DFT (PBEsol) gives W3MoO8 (P-6m2) (remark: doubtful: the gap is so narrow that the bands may be inverted) a mean electron mass of 0.66 electron masses.
PET-MAD-S 1.6 (machine-learned potential) predicts that Rb$_{2}$Cs$_{2}$Se$_{3}$S$_{3}$ (Cm, #8) has a bulk modulus of 15 GPa.